gas-phase dissociative ionization e⁻ + B(OMe)2 → B(OMe)⁺ + OCH3 + 2 e⁻ / B2GP-PLYP-D3(BJ)//ωB97X-D3(BJ) (remark: not checked against measurements) / thermochemical reaction threshold ΔE(0 K): 12.51 eV
dissociative (e,2e) reaction of gas-phase CoHCl2 leading to neutral CoCl2 and the H⁺ ion / B2GP-PLYP-D3(BJ)//ωB97X-D3(BJ) (remark: not checked against measurements; spin-contaminated) / thermochemical reaction threshold ΔE(0 K): 14.41 eV
SiH3⁻ formation via Sb atom loss upon electron attachment to gas-phase Sb(SiH3) / PBE0-D3(BJ)//ωB97X-D3(BJ) (remark: not checked against measurements) / thermochemical reaction threshold ΔE(0 K): 0.92 eV
electron-induced dipolar dissociation of gaseous AlFI2 into F⁻ and AlI2⁺ / r²SCAN-D4//ωB97X-D3(BJ) (remark: not checked against measurements) / thermochemical reaction threshold ΔE(0 K): 10.32 eV
electron-attachment-induced AsH3 loss from gas-phase AlCl2(AsH3) giving AlCl2⁻ / ωB97M-V//ωB97X-D3(BJ) (remark: not checked against measurements) / thermochemical reaction threshold ΔE(0 K): -2.08 eV
gas-phase dissociative ionization e⁻ + SiCpMe3 → SiCpMe2 + CH3⁺ + 2 e⁻ / PBE0-D3(BJ)//ωB97X-D3(BJ) (remark: not checked against measurements) / thermochemical reaction threshold ΔE(0 K): 13.76 eV
reaction Ta(OH)(g) + e⁻ → Ta⁻(g) + OH(g) / CCSD(T)//ωB97X-D3(BJ) (remark: not checked against measurements; spin-contaminated; an atom's spin-orbit lowering may be too small) / thermochemical reaction threshold ΔE(0 K): 4.81 eV
gas-phase dissociative electron attachment e⁻ + Y(vinyl)Cl2 → Y(vinyl)Cl⁻ (rearranged) + Cl / PBE0-D3(BJ)//ωB97X-D3(BJ) (remark: not checked against measurements) / thermochemical reaction threshold ΔE(0 K): 4.42 eV
reaction LaCl2Br(g) + e⁻ → LaCl2⁺(g) + Br(g) + 2e⁻ / PBE0-D3(BJ)//ωB97X-D3(BJ) (remark: not checked against measurements) / thermochemical reaction threshold ΔE(0 K): 10.56 eV
gas-phase dissociative ionization e⁻ + Mo(CO)2(PMe3) → Mo(CO)(PMe3) + CO⁺ + 2 e⁻ / PBE0-D3(BJ)//ωB97X-D3(BJ) (remark: not checked against measurements) / thermochemical reaction threshold ΔE(0 K): 16.69 eV
gas-phase ion-pair formation e⁻ + SiPhF2 → SiPhF⁺ + F⁻ + e⁻ / PBE0-D3(BJ)//ωB97X-D3(BJ) (remark: not checked against measurements) / thermochemical reaction threshold ΔE(0 K): 10.02 eV
gas-phase ion-pair formation e⁻ + nPrSH → C2H5⁺ + CH2SH⁻ + e⁻, parent molecule: 1-propanethiol / ωB97M-V//ωB97X-D3(BJ) (remark: not checked against measurements) / thermochemical reaction threshold ΔE(0 K): 10.93 eV
gas-phase dissociative ionization e⁻ + Mn(iPr-amd) → Mn⁺ + iPr-amd + 2 e⁻, iPr-amd: N,N'-diisopropylacetamidinato / r²SCAN-D4//ωB97X-D3(BJ) (remark: not checked against measurements) / thermochemical reaction threshold ΔE(0 K): 10.11 eV
dissociative attachment process e + CF3CH2I → F⁻ + CH2ICF2 in the gas phase, parent molecule: 1,1,1-trifluoro-2-iodoethane / r²SCAN-D4//ωB97X-D3(BJ) (remark: not checked against measurements) / thermochemical reaction threshold ΔE(0 K): 1.68 eV
dissociative attachment process e + LaBr2(NH2) → Br⁻ + LaBr(NH2) in the gas phase / r²SCAN-D4//ωB97X-D3(BJ) (remark: not checked against measurements) / thermochemical reaction threshold ΔE(0 K): 1.44 eV
gas-phase dissociative electron attachment e⁻ + Si(nPr)Cl2 → SiCl2⁻ + nPr / r²SCAN-D4//ωB97X-D3(BJ) (remark: not checked against measurements) / thermochemical reaction threshold ΔE(0 K): 0.64 eV
gas-phase EI fragmentation Al(O2CH) + e⁻ → [O2CH]⁺ (rearrangement ion) + Al + 2e⁻ / PBE0-D3(BJ)//ωB97X-D3(BJ) (remark: not checked against measurements) / thermochemical reaction threshold ΔE(0 K): 12.81 eV
gas-phase dissociative electron attachment e⁻ + PMe2(OSiMe3) → PMe(OSiMe3) + CH3⁻ / ωB97M-V//ωB97X-D3(BJ) (remark: not checked against measurements) / thermochemical reaction threshold ΔE(0 K): 3.05 eV
gas-phase ion-pair formation e⁻ + Hf(NMe2)(OH)2 → Hf(OH)2⁺ + NMe2⁻ + e⁻ / PBE0-D3(BJ)//ωB97X-D3(BJ) (remark: not checked against measurements) / thermochemical reaction threshold ΔE(0 K): 9.82 eV
the gas-phase dissociative electron attachment e⁻ + PtCl2(CO)2 → PtCl2(CO)⁻ + CO / ωB97M-V//ωB97X-D3(BJ) (remark: not checked against measurements) / thermochemical reaction threshold ΔE(0 K): -1.45 eV
electron-induced dipolar dissociation of gaseous GeHFCl2 into Cl⁻ and GeHFCl⁺ / B2GP-PLYP-D3(BJ)//ωB97X-D3(BJ) (remark: not checked against measurements) / thermochemical reaction threshold ΔE(0 K): 8.99 eV
gas-phase ion-pair formation e⁻ + YHEt2 → YEt2⁺ + H⁻ + e⁻ / CCSD(T)//ωB97X-D3(BJ) (remark: not checked against measurements) / thermochemical reaction threshold ΔE(0 K): 7.58 eV
the gas-phase dissociative ionization e⁻ + AlMe3(AsH3) → AlMe2(AsH3) + CH3⁺ + 2 e⁻ / PBE0-D3(BJ)//ωB97X-D3(BJ) (remark: not checked against measurements) / thermochemical reaction threshold ΔE(0 K): 13.38 eV
reaction SnCl3(NH2)(g) + e⁻ → SnCl2(NH2)⁺(g) + Cl(g) + 2e⁻ / CCSD(T)//ωB97X-D3(BJ) (remark: not checked against measurements) / thermochemical reaction threshold ΔE(0 K): 11.62 eV
AlCl⁺ + NCO + 2e⁻ channel in electron ionization of gas-phase AlCl(NCO) / r²SCAN-D4//ωB97X-D3(BJ) (remark: not checked against measurements) / thermochemical reaction threshold ΔE(0 K): 12.37 eV
gas-phase dissociative ionization e⁻ + Ru(CO)(PMe3) → Ru(PMe3) + CO⁺ + 2 e⁻ / ωB97M-V//ωB97X-D3(BJ) (remark: not checked against measurements; far from the other functionals; a ground state's spin is unsure) / thermochemical reaction threshold ΔE(0 K): 16.07 eV
the gas-phase dissociative electron attachment e⁻ + SnH2Ph → SnH2⁻ + Ph / B2GP-PLYP-D3(BJ)//ωB97X-D3(BJ) (remark: not checked against measurements) / thermochemical reaction threshold ΔE(0 K): 1.12 eV
the gas-phase dissociative electron attachment e⁻ + ZrCl(OMe)2 → Zr(OMe)2⁻ + Cl / r²SCAN-D4//ωB97X-D3(BJ) (remark: not checked against measurements) / thermochemical reaction threshold ΔE(0 K): 4.99 eV
dissociative attachment process e + AlH(OH) → H⁻ + Al(OH) in the gas phase / r²SCAN-D4//ωB97X-D3(BJ) (remark: not checked against measurements) / thermochemical reaction threshold ΔE(0 K): 1.03 eV
gas-phase ion-pair formation e⁻ + SiMe3(NHMe) → SiMe2(NHMe)⁺ + CH3⁻ + e⁻ / r²SCAN-D4//ωB97X-D3(BJ) (remark: not checked against measurements) / thermochemical reaction threshold ΔE(0 K): 9.29 eV
Ru(O)H⁻ + O dissociation channel of electron attachment to an isolated RuO2H molecule / B2GP-PLYP-D3(BJ)//ωB97X-D3(BJ) (remark: not checked against measurements; a ground state's spin is unsure; spin-contaminated) / thermochemical reaction threshold ΔE(0 K): 4.36 eV
O2⁺ + SiH3 + 2e⁻ channel in electron ionization of gas-phase SiH3OO, parent molecule: silylperoxyl radical / PBE0-D3(BJ)//ωB97X-D3(BJ) (remark: not checked against measurements) / thermochemical reaction threshold ΔE(0 K): 14.25 eV